Calculated properties

antimony telluride, PKA on the Sb sublattice, tetradymite structure, primary knock-on atom coordinated by 6 Te, 140-atom simulation cell at 0 K with the r2SCAN+rVV10 lattice, Miller-Bravais recoil direction [-0.38 -0.62 1 0.15], 31° from the nearest bond direction, straight-line path passing 1.5 Å from the Te atom 2.6 Å ahead, single 7.57 eV recoil event / r2SCAN molecular dynamics / potential energy over the perfect crystal's (at 80.4 fs) 2.93 eV / potential energy over the perfect crystal's (at 116.24 fs) 4.88 eV / potential energy over the perfect crystal's (at 176.24 fs) 5.56 eV / potential energy over the perfect crystal's (at 258.74 fs) 5.11 eV / potential energy over the perfect crystal's (at 386.24 fs) 3.92 eV / potential energy over the perfect crystal's (at 573.74 fs) 3.87 eV
GaN in P63mc, recoiling N atom, wurtzite structure, bonded to 4 Ga, 192-atom cell at 0 K, kicked along [0.45 -1 0.55 0.56], 32° from pointing at a bonded neighbour, on a line that passes 1.0 Å from the Ga atom 1.6 Å ahead, one trajectory after a recoil of 15.7 eV / r2SCAN molecular dynamics / potential energy over the perfect crystal's (at 26.14 fs) 10.53 eV / potential energy over the perfect crystal's (at 39.17 fs) 12.53 eV / potential energy over the perfect crystal's (at 59.54 fs) 12.62 eV / potential energy over the perfect crystal's (at 87.34 fs) 13.54 eV / potential energy over the perfect crystal's (at 131.26 fs) 11.65 eV / potential energy over the perfect crystal's (at 197.24 fs) 11.11 eV